Computed values

- InAlGa2P4 (space group Pmm2): B1WC mixing energy relative to InGa3P4 and InAl3P4 in the Pmm2 structure 3.388 meV per atom